Computed values

formula & symmetry & theory & direction-averaged coefficient of linear thermal expansion (CLTE) at 300 K [10⁻⁶/K] & mean coefficient of linear thermal expansion from 300 to 1000 K [10⁻⁶/K] & fully quasi-harmonic thermal expansion coefficient at 300 K [10⁻⁶/K] & electronic thermal expansion coefficient α_el [10⁻⁶/K] & mode-averaged Grüneisen parameter ⟨γ⟩ at T = 300 K & thermal pressure coefficient γ_V at 300 K [MPa/K] \\
\hline
tetragonal PdNiGe & P4/nmm & r2SCAN & 12.2 & 12.7 & 13.1 & 0.1 & 2.17 & 6.2 \\